crystal & symmetry & system & functional & result \\
\hline
FeAlO$_3$(01$\bar{1}$2) surface & R3c, No. 161 & - & r2SCAN+U & surface energy σ 1.57 J/m² \\
GaVO$_4$($\bar{1}$11) surface & P$\bar{1}$, No. 2 & - & r2SCAN & ionization potential (semilocal DFT) 7.94 eV; electron affinity χ from a semilocal functional 5.66 eV \\
Ni7O8 & Fm-3m & double counting: following, bands: r2scan, kelvin: 600, wavelength: 633 & r2SCAN+DMFT at 600 K with no U on the anions & R(633 nm) from DMFT 18 %; α$_{DMFT}$(λ = 633 nm) 9.2 per μm; optical absorption edge of the insulator at α = 5 μm⁻¹ from dynamical mean-field theory 1.4 eV; solar absorptance α$_s$ of a 200 nm thick film (DMFT) 71 % \\
Zn$_3$Se$_2$Cl$_2$ & P$\bar{4}$m2, No. 115 & - & HSE06 & computed E$_{gap}$ 3.20 eV \\